r2SCAN molecular dynamics run on bare TiN(100), one impact of a neutral 25 eV Ar atom, incident along the normal, aimed at a point 0.1 Å from the highest atom, which is N, on a line that passes 0.10 Å from N at the top and 0.10 Å from Ti 2.2 Å below the top, slab at 0 K, depths below the host's highest atom, negative above it (remark: one trajectory, not a mean) finished: depth of the projectile (at 1.2 fs) = -3.57 Å, depth of the projectile (at 7.1 fs) = -2.92 Å, depth of the projectile (at 13.1 fs) = -2.27 Å, depth of the projectile (at 19.4 fs) = -1.63 Å, depth of the projectile (at 23.9 fs) = -1.26 Å, depth of the projectile (at 28.5 fs) = -0.98 Å
r2SCAN run on hafnium segregated at the Ru(0001)∥O-terminated α-quartz SiO2(0001) coincidence interface, most favorable segregation site, 1 solute per 0.82 nm², supercell with 13:4 surface cells, rotation angle 13.9°, in-plane strains in SiO2 of -0.9% and -0.9% (remark: an idealized interface, with no sites tried inside the SiO2) finished: shortest Hf-O distance from the solute = 2.06 Å, Bader charge of the Hf solute = 2.29 e, Voronoi volume of the Hf solute = 13.8 Å³
ωB97M-V/SMD//B3LYP-D4 run on Cd(OH)(H2O)2-TeH + Br2 reaction in water (Cd–Te bond oxidation, cluster model of CdTe), explicit solvation by 3 extra waters, 1 molar etchant, oxidation in more than one elementary step (remark: this method missed its lab check; no saddle was found, so a constrained structure stands in for it; a structure keeps a stray imaginary mode; includes the metal's uptake of water; the metal may hold too few waters) finished: Gibbs energy of the first transition state relative to the separated reactants (Te-Br forms, 25 °C) = 11.8 kJ/mol, Gibbs energy of the third transition state relative to the separated reactants (Te-Br forms, 25 °C) = -121.1 kJ/mol
HSE06+rVV10 on r2SCAN+rVV10 geometries run on one Sr atom on a free-standing octahedral (1T) HfS2 monolayer missing one S atom from the upper face and a nearest S atom from the lower face (remark: the same calculation in r2SCAN+rVV10 missed its lab check) finished: binding energy (at its deepest site, against the free atom, positive if bound) = 3.25 eV, energy relative to the free atom (at the transition state for passing through) = -1.07 eV, energy relative to an adatom on the pristine sheet (at its deepest site) = 0.07 eV, energy relative to an adatom on the pristine sheet (at the transition state for passing through) = 2.25 eV
r2SCAN ΔSCF on r2SCAN+rVV10 geometries run on bare (10-10) β-Si3N4, C atom (bonded to 3 H and C; C-C 1.53 Å) of intact adsorbed ZnEt2, surface coverage 0.76 nm⁻² (remark: its lab check passed, but had no case like this; at best metastable, as a reacted form is lower) finished: core-level C 1s binding energy (from the vacuum level of the adsorbate-free surface, calibrated to one measured line) = 289.10 eV
HSE06 run on monoclinic gallium(III) oxide, pair made of Fe substituting for Ga and Ca substituting for Ga, ground-state configuration in each charge state (remark: the supercell may bias an open shell's anisotropy; not checked against measurements) finished: transition level above the valence band top at a hydrostatic volume change of -1.5% (0/-1) = 1.344 eV, transition level above the valence band top at a hydrostatic volume change of +1.5% (0/-1) = 1.228 eV, transition level above the valence band top at -2% biaxial strain in the (001) plane (0/-1) = 1.353 eV, transition level above the valence band top at +2% biaxial strain in the (001) plane (0/-1) = 1.139 eV, transition level above the valence band top at -1% strain under uniaxial stress along [100] (0/-1) = 1.264 eV, transition level above the valence band top at +1% strain under uniaxial stress along [100] (0/-1) = 1.305 eV
G0W0@ωB97X-D3(BJ)//ωB97X-D3(BJ) run on gaseous GeH2FCl, name: chlorofluorogermane finished: binding energy of occupied level 1 (counted from the highest, with levels of like energy grouped) = 12.1 eV, binding energy of occupied level 2 (counted from the highest, with levels of like energy grouped) = 12.4 eV, binding energy of occupied level 3 (counted from the highest, with levels of like energy grouped) = 13.5 eV, binding energy of occupied level 4 (counted from the highest, with levels of like energy grouped) = 13.7 eV, binding energy of occupied level 5 (counted from the highest, with levels of like energy grouped) = 15.4 eV, binding energy of occupied level 6 (counted from the highest, with levels of like energy grouped) = 15.6 eV
DD-PBE0 on HSE06 geometries run on quartz (silica) in P3_221, pair made of S substituting for O and C substituting for Si, charge +1, spin 1/2, about C1 symmetry, nucleus: S with 1 Si at 2.09 Å, part of the defect and with the most spin finished: quadrupole coupling eQVzz/h of ³³S = -44.1 MHz, net spin on the atom (in its Voronoi cell) = 0.894 electrons
HSE06 run on ferroelectric orthorhombic hafnia, pair made of Ti substituting for Hf and Al substituting for Hf, ground-state configuration in each charge state (remark: the pair may not be bound; the supercell may bias an open shell's anisotropy; it may have changed its form; not checked against measurements) finished: transition level above the valence band top at -2% biaxial strain in the (001) plane (-2/-3) = 5.458 eV
r2SCAN molecular dynamics run on uncovered W(100) substrate, one impact of a neutral 25 eV He atom, normal incidence, impact parameters 1.16 and 1.63 Å to two top-layer W atoms, slab at 0 K, depth measured from the topmost host atom, positive inward (remark: one trajectory, not a mean) finished: kinetic energy of the slab (at 0.4 fs) = 0.00 eV, kinetic energy of the slab (at 2.3 fs) = 0.00 eV, kinetic energy of the slab (at 4.1 fs) = 0.00 eV, kinetic energy of the slab (at 6 fs) = 0.00 eV, kinetic energy of the slab (at 8 fs) = 0.01 eV, kinetic energy of the slab (at 10.3 fs) = 0.14 eV
PBEsol run on CaF2 in Fm-3m, K migration by the interstitial mechanism, path: the lowest for long-range travel, charge +1 (remark: not checked against measurements) finished: lowest principal value of the saddle's elastic dipole less the ground state's orientation average (positive if it expands the crystal) = -1.9 eV, middle principal value of the saddle's elastic dipole less the ground state's orientation average (positive if it expands the crystal) = 5.2 eV, highest principal value of the saddle's elastic dipole less the ground state's orientation average (positive if it expands the crystal) = 9.7 eV
r2SCAN run on amorphous 2:1:1 indium-gallium-zinc oxide, O atom (bonded to 3 In at 2.12 to 2.20 Å), quenched sample no. 8, free of defects (remark: such values missed their lab check; a learned potential made the glass) finished: quadrupole coupling C_Q of ¹⁷O = 4.81 MHz, field-gradient asymmetry η = 0.71
r2SCAN+rVV10 on rescaled r2SCAN geometries run on WN in Pm-3m, S trapped at a vacancy of N, S next to 4 W and 8 N, including the vacancy's formation, S taken from S2 gas, removed N referred to the pure element (remark: not checked against measurements) finished: solution energy (without zero-point energy) = 1.93 eV, solution energy (with zero-point energy from r2SCAN) = 1.98 eV
r2SCAN run on a-InZnO (In:Zn = 1:1), Zn atom (bonded to 4 O; 2.96 Å from the defect) at interstitial H (charge +1; as a hydroxyl; nearest metals Zn at 2.3 Å, Zn at 2.3 Å, Zn at 2.6 Å, Zn at 2.9 Å and In at 3.0 Å) (remark: not checked against measurements; a learned potential made the glass; without the cell's charged background, about 0.2 eV higher per unit of positive charge; with the core hole its sign may differ) finished: initial-state Zn 1s binding-energy shift (relative to its element's mean in the defect-free film) = -0.13 eV, initial-state Zn 1s binding-energy shift (relative to the same atom without the defect) = 0.11 eV
r2SCAN+rVV10 run on silicon (100) surface, initially bare with p(2×2) buckled dimers, after adsorption of 6.8 × 10¹⁴ HCl molecules/cm², 1.18 nm² supercell (remark: a rebuilt layer, which a real surface needn't reach; this method missed its lab check on level shifts) finished: highest occupied level of the slab's upper half (relative to vacuum) = -6.02 eV, lowest unoccupied level of the slab's upper half (relative to vacuum) = -4.39 eV
r2SCAN ΔSCF on r2SCAN+rVV10 geometries run on (0001)-oriented hexagonal La2O3 with a hydroxylated surface carrying 10.0 OH sites per nm², surface O atom (bonded to 3 La, and to In of the adsorbate; 0.8 Å below the adsorbate-free surface's top heavy atom) beside the adsorbed product of the step O-H* + InMe3 → O-InMe2* + CH4, surface coverage 0.83 nm⁻² (remark: its lab check passed, but had no case like this; one of several forms of this termination; the surface is metastable, as it has a lower form; the substrate's O line converged slowly; the product may have lower forms) finished: initial-state part of the O 1s shift (relative to the substrate's own line) = 0.36 eV
r2SCAN run on silver in Fm-3m, under [111] uniaxial tensile stress (remark: past the first instability in r2SCAN) finished: transverse strain (perpendicular to the load and to [1-10], at 22.5% tensile strain) = -3.4 %, transverse strain (perpendicular to the load and to [1-10], at 23.8% tensile strain) = -3.5 %, transverse strain (perpendicular to the load and to [1-10], at 25% tensile strain) = -3.6 %
HSE06 run on α-aluminum oxide, Pb substituting for Al, charge 0, spin 1/2, about C3 symmetry, nucleus: Al with 6 O at 1.88 to 1.96 Å, 2.96 Å from the atom with the most spin finished: quadrupole coupling eQVzz/h of ²⁷Al = 2.07 MHz, field-gradient asymmetry η = 0.00, net spin on the atom (in its Voronoi cell) = -0.001 electrons
HSE06 run on GeO2/Ge(001), Ge atom (bonded to 1 O at 1.78 Å and 3 Ge at 2.47 to 2.54 Å; 1.5 Å from the defect's centre; 1.2 Å into the Ge from the interface) at an O vacancy (charge 0; 0.1 Å into the amorphous GeO2 from the interface) in a stack (remark: one small model of the interface) finished: intrinsic-atomic-orbital (IAO) charge of Ge (ground state) = 0.44 e
r2SCAN run on ZrN in Fm-3m, interstitial B, most stable site, B takes a site of N and pushes that atom out, B next to 1 N, host N displaced off the lattice sites finished: Bader charge of B = -0.78 e, Bader volume of B = 11.0 Å³
r2SCAN+rVV10//rev-vdW-DF2 run on sublimation 1/2 In2(tBu)4(C2H6NO)2(s) → InC10H24NO(g) (C2H6NO has SMILES CN(C)[O-]), molecular crystal, SG P-1, 2 f.u./primitive cell, hypothetical packing modeled on the Ga analog (remark: the same calculation in rev-vdW-DF2 missed its lab check on differences between like compounds; the real compound may be bridged, and far less volatile) finished: static sublimation energy (no vibrations) = 158.7 kJ/mol, sublimation enthalpy at 298 K (estimated as the static energy minus 2RT) = 153.7 kJ/mol
DD-r2SCAN run on rock-salt magnesium oxide, interstitial H atom, M_tot = 0 μ_B at q = +1, M_tot = 1 μ_B at q = 0 (remark: one charge is never the lowest (negative U)) finished: transition level above valence band (+1/0) = 6.65 eV, transition level below conduction band (+1/0) = 1.98 eV
PBEsol + non-self-consistent spin-orbit coupling on rescaled r2SCAN geometries run on ditantalum nitride in P-3m1, freestanding 0.7 nm thick membrane with (01-11) surface orientation, made, [11-2-3] transport at 300 K, 9 atomic layers, two Ta-terminated surfaces with an as-cut outer Ta–N interlayer distance of 0.18 Å (remark: not checked against measurements) finished: ballistic conductance per width = 3.91 G₀/nm, ballistic conductance per cross-sectional area = 0.434 ×10¹⁵ S/m², ratio to the bulk's ballistic conductance per area = 0.540, ratio to the bulk's conductivity (at the same constant relaxation time) = 0.321
optB88-vdW//rev-vdW-DF2 run on dissociation of adsorbed HCl into adsorbed Cl and H on Si-terminated NbSi2(10-12) precovered with 9.1 Cl per nm², supercell area of 1.53 nm² (remark: the same calculation in rev-vdW-DF2 missed its lab check on clean surfaces' barriers; the surface itself rearranges; the layer rearranges into a higher form than its reference, and a lower one may exist; the layer rearranges into a lower form than its reference; the layer has a lower arrangement that the search missed; counts from the reactant's rearranged layer; the search may have missed a lower arrangement of the layer; may include a further rebuilding of the surface) finished: reverse activation barrier from the separately adsorbed products = 2.17 eV
TASK on r2SCAN geometries run on InSb (F-43m) with S on 6.25% of the Sb sites (9.0×10²⁰ cm⁻³), periodic array of neutral dopants, at the undoped r2SCAN+rVV10 lattice, no spin-orbit coupling (remark: not checked against measurements; the Fermi level is uncertain; the sampled k-points may miss some valleys) finished: Fermi level above the conduction band edge = 1.186 eV
r2SCAN run on amorphous 3:2:1 indium-gallium-zinc oxide, O atom (bonded to 3 In and 1 Ga at 1.96 to 2.32 Å), quenched sample no. 4, free of defects (remark: such values missed their lab check; a learned potential made the glass) finished: quadrupole coupling C_Q of ¹⁷O = 2.24 MHz, field-gradient asymmetry η = 0.75
RPBE on r2SCAN+rVV10 geometries run on short-circuited TiN(111)/Hf0.5Zr0.5O2(001)/TiN(111) capacitor with a polar Pca2_1 film and Ti-terminated electrodes, 8 cation planes thick, ordered alloy, rock-salt TiN strained to fit the film, abrupt single-domain model, polarization counted from cubic fluorite, with La in place of all the outermost cations and 1/2 O removed for each outermost cation at its top interface, polarized toward the top interface (remark: not checked against measurements; sensitive to spin; the reference film became distorted at an interface) finished: shift of the top interface's electron barrier from the stoichiometric interface's = 0.55 eV
rev-vdW-DF2 run on NO adsorbed on Rh(111) precovered with 3.0 PF3 per nm², 1.01 nm² cell finished: net Bader charge on the adsorbate = -0.46 e, work function change on adsorption = 0.10 eV, highest harmonic wavenumber of the adsorbate = 1488 cm-1
PBEsol ΔSCF on r2SCAN+rVV10 geometries run on pristine Cu2O(111), C atom (in C5HF6O2; bonded to H and 2 C) of reacted hexafluoroacetylacetone (enol) (split into C5HF6O2 (on Cu) and H (on O)), surface coverage 0.81 nm⁻² (remark: not checked against measurements; another termination may be more stable; the surface is metastable, as it has a lower form; includes a rearrangement of the slab; other products may be lower; less sure, as electrons probably drifted into a level that the hole pulls down) finished: core-level C 1s binding-energy shift (relative to C bonded to H and 2 C in gaseous Hhfac) = -2.06 eV
ωB97M-V/SMD//B3LYP-D4 run on second intermediate in the aqueous oxidation of the Si-P bond of SiH2(OH)-PH2 (a cluster model of phosphorus-doped silicon) by H2SO5, 3 further explicit waters, etchant at 1 mol/L, its parts already together, multistep oxidation; at this point: with the bond whole after the oxidant has split finished: Si-P Wiberg bond order (bond to the leaving group) = 0.81, intrinsic atomic orbital charge on the central Si = 1.01 e, intrinsic atomic orbital charge on the leaving P = 0.97 e
DD-PBE0 on HSE06 geometries run on c-indium(III) oxide, pair made of an O interstitial and Ti substituting for In, charge +2, spin 1/2, on the In site with 6 O at a mean 2.19 Å, about C1 symmetry, nucleus: In with 6 O at 2.10 to 2.31 Å, 4.52 Å from the atom with the most spin finished: quadrupole coupling eQVzz/h of ¹¹⁵In = 201 MHz, net spin on the atom (in its Voronoi cell) = -0.001 electrons
PBEsol at r2SCAN's lattice run on HfZrO4 in Pc, La on Zr's site next to Si on Hf's site, polar orthorhombic phase, Hf and Zr in alternate (001) planes, charge -1, C1 symmetry, local vibrational mode: the 2nd highest of 3 (remark: its lab check passed, but had no case like this; may lie within the host's longitudinal optical band) finished: harmonic wavenumber = 799 cm-1